Calculated properties

[r²SCAN ΔSCF on r²SCAN+rVV10 geometries] OH-terminated m-ZrO2(-111) (4.5 bridging OH nm⁻²), N atom (bonded to 2 H and C, and to Zr of the surface; donating an H bond to O) of intact adsorbed BuNH2, adsorbed at an areal density of 0.75/nm² (remark: its lab check passed, but had no case like this; a bond of the surface opens): core-level N 1s binding energy (from the vacuum level of the adsorbate-free surface, calibrated to one measured line) = 404.10 eV
[G0W0@ωB97X-D3(BJ)//ωB97X-D3(BJ)] gaseous SiCl2(NCMe), name: (acetonitrile)dichlorosilicon (remark: not checked against measurements): binding energy of occupied level 12 (counted from the highest, with levels of like energy grouped) = 23.8 eV, binding energy of occupied level 13 (counted from the highest, with levels of like energy grouped) = 24.5 eV, binding energy of occupied level 14 (counted from the highest, with levels of like energy grouped) = 26.4 eV, binding energy of occupied level 15 (counted from the highest, with levels of like energy grouped) = 30.7 eV